Calculated properties

According to MACE-MPA-0 (machine-learned potential), CoCu3 (P-6m2, No. 187) has a bulk elastic modulus of 144 GPa.
At the r2SCAN+SOC level, the Be_Zn defect (site 1 of 2) in 4H-ZnS (substituted fraction x = 1/16) shows a substitution energy E_sub of -0.25 eV.
At the SG4 level, the (010) surface of Pd5Au2Zn2 (C2/m, No. 12) (4.0 Å thick layer) (remark: doubtful: it includes the strain energy of another functional's geometry) shows a surface energy per unit area of 1.69 J m⁻².
According to HSE06, a thin (101)-oriented layer of WRh3Al2 (thickness ≈ 11 Å, indexed as {301} in the underlying tetragonal cell, Co substituted for the outermost Al) has an electronic DOS in a window of about ±0.2 eV centered on the Fermi energy of 0.317 states/eV per atom, a spin polarization near the Fermi level of 6.07 % and a largest local spin magnetic moment μ_spin of 2.558 μB.
At the SevenNet-l3i5 (machine-learned potential) level, the neutral V_N defect (site 5 of 8) in Y3Sc5N8 (Cm, No. 8) (32-atom cell, μ_i = μ_i(pure element)) shows a defect formation enthalpy ΔH_f of 3.35 eV.
At the EAM (force field) level, Ta3W2Mo (P3m1) shows an elastic stiffness coefficient c44 of 93.37 GPa, a VRH Poisson's ratio of 0.316, a longitudinal acoustic velocity (polycrystalline average) of 4.729 km/s, a shear sound speed (polycrystalline) of 2.453 km/s and a θ_D^el of 319.4 K.
According to HSE03, the (10-10) surface of Au2Cu3In (P-62m) (17.0 Å film) has a workfunction of 4.71 eV.
According to SCAN+rVV10, a neutral Te vacancy in a sheet of InSiTe3 (30-atom cell) (remark: doubtful) has an electron affinity (EA) of 4.34 eV.
According to r2SCAN, the (11-20) surface of Y2C electride (10.7 Å thick layer) has a theoretical energy band gap of 0.00 eV. In the lab, bulk Y2C (R-3m) shows a band gap of 0 eV (metallic, no gap).
At the r2SCAN+D3(BJ) level, the neutral Hf_Pt defect (site 2 of 2) in HfTiPt2Se8 (C2, No. 5) (36-atom cell, μ_i = μ_i(pure element)) shows a defect formation enthalpy ΔH_f of -3.34 eV.
According to r2SCAN, the Y_Sn defect in romarchite (SnO) (substituted fraction x = 1/16) (remark: doubtful: it includes the strain energy of another functional's geometry) has a substitution energy E_sub of -3.40 eV.
According to GAM, a thin (010)-oriented layer of BeHg4Te5 (~9 Å thick, indexed on the ordered crystal's axes, outermost Te replaced by S) has an electron affinity (EA) of 4.63 eV.
At the LDA+U level, the neutral Pb_Cu defect in CuPbF6 (P-1, No. 2) (supercell size: 32 atoms) shows a total magnetization of the cell of 3 μB and a largest local spin magnetic moment μ_spin of 0.782 μB.
According to r2SCAN+rVV10, InNbO3 (R-3, No. 148) has an a-axis length of 5.273 angstrom, a unit-cell parameter c of 20.94 angstrom, a volumetric mass density of 5.053 g cm⁻³, an average nearest-neighbor distance of 2.016 angstrom and an average interlayer distance d of 6.979 angstrom.
At the vdW-DF-cx level, the neutral V_H defect in Mg2RuH6 (Fm-3m, No. 225) (supercell size: 72 atoms) shows a theoretical maximum gap around the Fermi energy of 1.015 eV and a theoretical E_gap (HOMO-LUMO) of 0.310 eV.
According to PBEsol+DMFT, the Os_Fe defect in BaFe4Sb12 (Im-3, No. 204) (substituted fraction x = 1/8) has a largest paramagnetic-state d-shell local moment at long times of 0.583 μB and a maximum equal-time d-shell moment of 1.712 μB.
At the r2SCAN+rVV10 level, the Cs_Ba defect in Ba3Cr2S6 (R-3c, No. 167) (substituted fraction x = 1/12) (remark: not the ground state) shows a total magnetization of the cell of 23 μB and a largest local spin magnetic moment μ_spin of 2.958 μB.
According to r2SCAN, Se substituting for S (site 2 of 2) in ScIn3S6 (R3) (1 in 18) has a theoretical maximum gap around the Fermi energy of 1.793 eV and a theoretical E_gap (HOMO-LUMO) of 1.793 eV.
At the r2SCAN level, a neutral S vacancy (site 5 of 5) in a sheet of WMo2S5Te (27-atom cell) shows a theoretical maximum gap around the Fermi energy of 0.917 eV and a theoretical E_gap (HOMO-LUMO) of 0.917 eV.
According to vdW-DF-cx, SrZnO2 (Pnma, No. 62) (remark: doubtful: it includes the strain energy of another functional's geometry) has a formation enthalpy of -2.37 eV atom⁻¹.
According to PBEsol, Ti3CuZn2 (P4/mmm) has a formation enthalpy of -0.16 eV atom⁻¹.
According to GAM, the (110) surface of beta-Sr2GeN2 (9.7 Å thick layer) has an electron affinity (EA) of 2.11 eV.
At the MACE-MPA-0 (machine-learned potential) level, the (11-20) surface of Co4Pd2Ni (R3m, No. 160) (3.9 Å thick layer) shows a surface energy per unit area of 1.99 J m⁻².
At the HSE06 level, the neutral V_Ge defect (site 2 of 15) in Ge15C (P1, No. 1) (supercell size: 32 atoms) shows an electronic DOS in a window of about ±0.4 eV centered on the Fermi energy of 0.145 states/eV per atom.